Computed values

Q: What does r2SCAN meta-GGA give for Y₂Zn₃Al in Cm?
A: The field gradient Vzz (Al) is 1.44 ×10²¹ V/m², the field gradient's asymmetry (Al) is 0.44, the quadrupole coupling size (Al) is 5.10 MHz and the highest NQR line (Al) is 1.48 MHz.